compound, case, functional, remark, s-channel spin population in the atom's projector augmented-wave sphere [electrons], n_p↑ − n_p↓ within the atomic PAW sphere [electrons], spin-up minus spin-down d occupation in the atom's PAW sphere [electrons]
amorphous InGaZnO4 (cooled at 3 K/ps), "In atom (neighbours O at 2.10, 2.12, 2.16, 2.23, 2.24 and 2.41 Å; nearest metal Zn at 2.95 Å; 4.71 Å from the defect) at an O vacancy (charge +1; the missing O was bonded to 1 Ga and 3 Zn; nearest metals Ga at 1.8 Å, Zn at 2.1 Å, Zn at 2.9 Å, Zn at 3.1 Å and Ga at 3.3 Å)", HSE06 on r²SCAN geometries, a learned potential made the glass; it may ionize in a larger cell; this form is never the stable one in HSE06, 0.002, 0.001, 0.000